DFT results

HSEsol predicts that SnCSi6 (#25) has a theoretical E_gap of 0.00 eV. GGA-PBEsol gives VSn2S5Se (P3m1) (on the lattice of ZrSn2S5Se) a theoretical E_gap of 0.00 eV.